Simulation summary

Crystal, Space group, Case, Method, Remark, Result
Sc5Si3, P63/mcm, "In substituting for Si, 1/12 substitution", r2SCAN, -, substitution energy E_sub 1.23 eV
Al11FeLa, P-1, "neutral interstitial Al, calculated in a cell of 26 atoms", rSCAN, -, density of states within about 0.4 eV of the Fermi energy 0.429 states/eV per atom
HgS3Zn2, R3m, "Cu substituting for Zn (site 1 of 2), 1/8 substitution", WC, doubtful: it includes the strain energy of another functional's geometry, substitution energy E_sub 1.47 eV
AgCuAl2Te4, I-42m, "(100) surface, 15.2 Å film", PBEsol+D3(BJ), doubtful: it includes the strain energy of another functional's geometry, E_surf 1.16 J/m²
Ta2PdS6, C2/m, "Fe substituting for Pd, 1 in 5", BEEF-vdW, -, density of states within about 0.4 eV of the Fermi energy 0.171 states/eV per atom; spin polarisation of the electronic states near the Fermi level -30.25 %; total spin magnetic moment of the cell 2.082 μB; maximum site-projected spin moment 2.115 μB
tantalum monoarsenide (TaAs), P63/mmc, "(11-20) facet, film thickness 10.0 Å", HSE06, -, density of states within about 0.2 eV of the Fermi energy 0.294 states/eV per atom
Ba2Sr4N3H3, C2/m, -, LDA (VWN), doubtful, harmonic average of the effective mass of holes over crystal directions 1.525 mₑ
VRh6Ga, P4/mmm, "Ir substituting for Rh (next to 8 Rh and 4 V), 1 in 24", LDA, -, density of states within about 0.4 eV of the Fermi energy 0.918 states/eV per atom